## Mo2VS4Te2 (space group P3m1, no. 156), on the lattice of WMo2S4Te2
HLE17 results
D(E) averaged from about 0.2 eV below to about 0.2 eV above EF: 0.228 states/eV per atom
spin polarization near the Fermi level: 33.44 %
largest single-site spin moment (m_max): 1.604 μ_B